Simulation summary

Compound, Symmetry, System, Functional, Remark, Result
ScAl, Pm-3m, "H migration by the interstitial mechanism, at the highest saddle for diffusion in three dimensions, H next to 2 Sc and 1 Al", DFT-r2SCAN, -, Bader charge on H -0.94 e; V_Bader(H) 6.9 Å3
"SiF2 adsorbed on hydroxylated m-HfO2(-111), 2.3 terminal + 2.3 bridging OH nm⁻²", -, "not dissociated, surface concentration 0.76E14 cm-2", r2SCAN+rVV10, -, shortest Si-Hf bond length between adsorbate and surface 2.82 angstrom; shortest F-Hf bond length between adsorbate and surface 2.46 angstrom; shortest Si-O bond length between adsorbate and surface 1.76 angstrom; largest change in Si–F bond distance upon adsorption 0.091 angstrom
amorphous phase of Y2Si2O7, -, "reaction Y-O + H2O → Y-OH + H-O of one molecule with one Y-O bond, avg. over 3 typical bond sites", r2SCAN+rVV10, "barely checked against measurements; a learned potential made the glass; probably about 0.2 eV too low, to judge by coupled cluster on molecules; the search is unsure in glasses with a metal; many such bonds gave no path; at some sites the attacked bond doesn't fully break; at some sites the H passes by way of another atom", ETS (vs. free gas + empty glass) 0.66 eV
the aqueous cleavage of the Si-O bond of Si(OSiH3)F2-OSiH3 (a cluster model of SiO2) by HF with H3PO4, -, "3 further explicit waters, etchant at 1 mol/L, its parts already together, associative path", LC-ωPBE-D3(BJ)/SMD//B3LYP-D4, this method missed its lab check, "ΔG(separated reactants → reactant complex) at 25 °C 32.3 kJ mol⁻¹; relative Gibbs energy of TS1 (Si-F formation, 25 °C, separated reactants taken as zero) 57.3 kJ mol⁻¹; G(first intermediate, adduct) − G(separated reactants) at 25 °C 25.7 kJ mol⁻¹; ΔG(IM2) relative to isolated reactants (adduct, T = 25 °C) 35.6 kJ mol⁻¹; Gibbs energy ΔG of the Si–O bond-breaking transition state TS3 at 25 °C referenced to infinitely separated reactants 48.6 kJ mol⁻¹; ΔG(separated reactants → product complex) at 25 °C 35.7 kJ mol⁻¹"
reduced-density amorphous InGaZnO4 (ρ = 4.75 g cm⁻³), -, "H atom (neighbours Ga at 1.63 Å (which has 3 O), Zn at 1.94 Å (3 O); nearest O at 2.74 and 2.92 Å) at an O vacancy holding one H (charge +1; as H on metal; the missing O was bonded to 1 Ga and 2 Zn; nearest metals Ga at 1.8 Å, Zn at 2.1 Å, Zn at 2.8 Å, In at 3.1 Å and Ga at 3.7 Å)", LAK on r2SCAN geometries, "such values missed their lab check, which had only other elements; a learned potential made the glass", electric quadrupole coupling constant C_Q of the ²H nucleus 0.069 MHz; asymmetry parameter η of the electric field gradient tensor 0.14
amorphous oxide with a metal composition of In:Ga:Zn = 1:2:1, -, "O atom (bonded to 1 In and 2 Ga; 3.28 Å from the defect) at interstitial H (charge +1; as a hydroxyl; nearest metals Ga at 2.4 Å, Ga at 2.4 Å, Zn at 2.4 Å, Ga at 2.7 Å and Zn at 2.9 Å)", HSE06 on r2SCAN geometries, such values missed their lab check; a learned potential made the glass, ¹⁷O QCC (C_Q) 5.84 MHz
vacuum-separated Hf0.5Zr0.5O2 (010) slab containing 6 cation layers and constructed from the monoclinic structure (space group P21/c), -, "Hf and Zr on alternate atomic planes, top and bottom surfaces each with 1 × (2 Cl in place of one O) per 27 Å² cell", r2SCAN+rVV10, not checked against measurements, "avg. cation Bader charge, cation layer no. 1 from higher-vacuum-level surface 2.55 e; avg. cation Bader charge, cation layer no. 2 from higher-vacuum-level surface 2.66 e; avg. cation Bader charge, cation layer no. 3 from higher-vacuum-level surface 2.66 e; avg. cation Bader charge, cation layer no. 4 from higher-vacuum-level surface 2.66 e; avg. cation Bader charge, cation layer no. 5 from higher-vacuum-level surface 2.66 e; avg. cation Bader charge, cation layer no. 6 from higher-vacuum-level surface 2.55 e"
"hydroxylated monoclinic ZrO2(-111), with 4.5 bridging OH per nm²", -, "tetrakis(dimethylamido)hafnium adsorbed on a full inhibitor layer of aniline (bound by aniline + OH* → C6H6N* + H2O; 2.3 per nm²), 1.33 nm² cell", rev-vdW-DF2//r2SCAN+rVV10, not checked against measurements; it binds more strongly between the inhibitors, "adsorption energy for molecular (undissociated) adsorption, negative if favorable -0.83 eV"
3C-carborundum, F-43m, "Cd_Si defect, q = +1, S = 3/2, without phonon–carrier scattering, n_def = 1×10²⁰ cm⁻³", r2SCAN + T-matrix and Boltzmann transport, this method missed its lab check on dopants that give free carriers; the defect's scattering is probably a little low; leaves out scattering by the defect's spin or reorientation; may not be converged in the phonon mesh, phononic thermal conductivity kph at 200 K 250 W/mK; phononic thermal conductivity kph at 400 K 161 W/mK; phononic thermal conductivity kph at 600 K 119 W/mK
niobium trialuminide(001) surface, I4/mmm, "D022 structure, 17.1 Å slab, relaxed in the 1×1 cell, cut between atomic planes 2.14 Å apart, with Al outermost on one side and Nb and Al on the other, on the side cut with Al outermost, for the Al atom 2.13 Å below the outermost atom", DFT-r2SCAN, may depend on the slab's thickness, out-of-plane displacement Δz from the bulk site (positive outward) -0.02 angstrom; in-plane displacement from the bulk position 0.00 angstrom; net Bader charge 0.31 e; nearest Al–Nb separation 2.71 angstrom
Al3Ni2La5, Cmcm, "r2SCAN-relaxed structure, b < c < a", DFT-HSE06, -, Sharvin conductance per unit area through the (111) plane 0.251 ×10¹⁵ S/m²
electron attachment to an isolated Sn(SiCl3)Cl3 molecule with dissociation into neutral SnCl3 and the SiCl3⁻ anion, -, -, r2SCAN-D4//ωB97X-D3(BJ), not checked against measurements, thermodynamic threshold (T = 0 K) -0.35 eV
oxygen vacancy in amorphous Ga2O3, -, "180-atom cell, configuration 7", r2SCAN + transition-state theory, a learned potential made the glass; not checked against measurements; corrected for the glass's own relaxation, "log10 of the defect diffusivity in cm²/s, charge +2, 100 °C -21.5; log10 of the defect diffusivity in cm²/s, charge +2, 200 °C -17.1; log10 of the defect diffusivity in cm²/s, charge +2, 300 °C -14.3; log10 of the defect diffusivity in cm²/s, charge +2, 400 °C -12.4"
"Cl-covered RuAl(110) at a coverage of 4.0 Cl atoms/nm², starting from the clean surface", -, "reaction Cl(g) → Cl(surface), periodic surface cell, 1.00 nm² in area", RPBE//r2SCAN+rVV10, r2SCAN+rVV10 missed its lab check; r2SCAN+rVV10's magnetism here may be an artefact, mean reaction energy between zero coverage and this coverage -3.10 eV
two-atom system of uncharged Mg and K in free space, -, "most stable electronic state found, E = 0 for the dissociated atoms", scalar-relativistic ωB97M-V, not checked against measurements, V(r = 0.4 Å) 1096.0 eV; V(r = 0.45 Å) 802.3 eV; V(r = 0.5 Å) 591.5 eV; V(r = 0.6 Å) 341.6 eV; V(r = 0.7 Å) 213.6 eV; V(r = 0.8 Å) 143.5 eV
the reaction Ti(C6H6)2* → Ti(C6H6)* + C6H6* on Si-terminated C54-TiSi2(111), -, -, harmonic transition-state theory on RPBE//rev-vdW-DF2, "the saddle is mainly another motion than the bond's breaking; the reactant is unbound in this method, so this means little", log10 kf(200 °C) in s⁻¹ 6.7; log10 kf(300 °C) in s⁻¹ 7.9; log10 kf(400 °C) in s⁻¹ 8.7